{"compound": "ScY₂Ge₂", "space_group": "P4/mbm", "method": "optB86b-vdW", "theoretical density [g/cm3]": 5.43, "ΔE vs. competing phases [meV per atom]": 26, "density of states at the Fermi level [per eV per atom]": 0.82}
{"compound": "Ga₂Sr₃O₆", "space_group": "I4/mmm", "method": "perturbation theory (r²SCAN)", "electronic contribution to the dielectric constant as entered in AMSET": 3.8}
{"compound": "Y2FeCo2", "space_group": "Cmce", "method": "r2SCAN", "enthalpy of formation [eV per atom]": -0.06}
{"compound": "SnZr₃O", "space_group": "Cmcm", "method": "r2SCAN", "bulk modulus B_0 [GPa]": 145}
{"compound": "In₂AgAsSe₂", "space_group": "I-4m2", "method": "HSE06", "calculated minimum direct energy gap [eV]": 0.51, "calculated band-gap energy (incl. SOC) [eV]": 0.42}
{"compound": "rhombohedral lithium metaniobate", "space_group": "R3c", "method": "r2SCAN", "modulus of rigidity [GPa]": 67, "Young's modulus of elasticity [GPa]": 169, "experiment": "shear modulus = 68 GPa, Young's modulus = 170 GPa"}
{"compound": "Zr₃YN₄", "space_group": "Pm-3m", "method": "PBEsol", "e-ph-limited resistivity at room temperature, minimised over current direction [micro-ohm cm]": 13.26, "ratio of the largest to the smallest principal resistivity": 1.00, "electron-phonon resistivity at 77 K in the Ziman approximation [micro-ohm cm]": 1.05, "phonon-limited (1/ρ)(dρ/dT) at room temperature [% per K]": 0.440, "electron mean free time in the Drude model at room temperature [fs]": 6.7, "Drude plasma frequency ω_p from PBEsol [eV]": 7.45}
{"compound": "Pt₂Y₅O₁₂", "space_group": "C2/m", "system": "(10-1)-oriented surface", "method": "r2SCAN", "surface formation energy [J/m²]": 1.29}
{"compound": "Ho2W2C3", "space_group": "C2/m", "system": "(31-1) surface", "method": "r2SCAN", "surface formation energy [J/m²]": 1.70}
{"compound": "ScC", "space_group": "Pnma", "method": "phonons alone in r²SCAN, at 300 K", "electron λ_mfp (300 K, r2SCAN, any SOC correction applied) [nm]": 3.2, "r2SCAN electron-phonon resistivity at room temperature, SOC-corrected where applicable [micro-ohm cm]": 127.43}
{"compound": "CrB-type ZrAl", "space_group": "Cmcm", "system": "(100) surface", "method": "r²SCAN+rVV10", "surface formation energy [J/m²]": 2.06}
{"compound": "NbAl₂LiO₆", "space_group": "R3", "method": "r2SCAN", "modulus of rigidity [GPa]": 109, "Young's modulus of elasticity [GPa]": 273}